Crystal  Case  Functional  Remark  Result
ζ-Fe2N-type V₂C  r2SCAN-relaxed structure, a < c < b  LAK + Boltzmann transport with a constant mean free path  the same calculation in r2SCAN missed its lab check  ordinary weak-field Hall coefficient at 295 K (negative if electron-like) (field along a) 8.88 ×10⁻¹⁰ m³/C; ordinary weak-field Hall coefficient at 295 K (negative if electron-like) (field along b) 2.04 ×10⁻¹⁰ m³/C; ordinary weak-field Hall coefficient at 295 K (negative if electron-like) (field along c) 5.24 ×10⁻¹⁰ m³/C; ordinary weak-field Hall coefficient at 295 K (negative if electron-like) (averaged over directions) 5.39 ×10⁻¹⁰ m³/C
gas-phase dissociative ionization e⁻ + AsH(tBu) → As(tBu)⁺ (rearranged) + H + 2 e⁻  -  CCSD(T)//ωB97X-D3(BJ)  not checked against measurements  thermochemical threshold energy at 0 K 10.82 eV
gas-phase reaction Zr(NEt2)4 + H2S → Zr(NEt2)3(SH) + HNEt2  -  ωB97M(2)//PBE0-D3(BJ)  not checked against measurements  reaction enthalpy at 298 K -58.3 kJ/mol
amorphous Ga-Zn-O with Ga:Zn = 2:1  Ga atom (with a share of the trapped electrons; neighbours O at 1.89 and 1.90 Å; H at 1.58 Å; nearest metal Ga at 2.40 Å; 1.3 Å from the defect) at an O vacancy holding one H (charge -1; as H on metal; the missing O was bonded to 2 Ga and 1 Zn; nearest metals Ga at 1.3 Å, Ga at 2.0 Å, Zn at 2.1 Å, Ga at 3.1 Å and Ga at 3.3 Å)  r²SCAN  not checked against measurements; a learned potential made the glass; metals trap two of the electrons, and in HSE06 such forms are almost never as stable as charge +1; without the cell's charged background, about 0.2 eV higher per unit of positive charge; with the core hole its sign may differ  initial-state Ga 1s binding-energy shift (relative to its element's mean in the defect-free film) 0.25 eV; initial-state Ga 1s binding-energy shift (relative to the same atom without the defect) 0.05 eV